Computed values

According to DFT (PBE), Ba2SrMoO6 (Fm-3m) has a net magnetic moment μ of 0.00 Bohr magnetons per atom.